Computed values

Compound; Symmetry; Theory; Fermi-level density of states g(E_F) in the presence of SOC [per eV per atom]
PtSe4; P2_1/c; r²SCAN+rVV10; 0.21
Sr2MgPtO6; R-3; r²SCAN; 0.39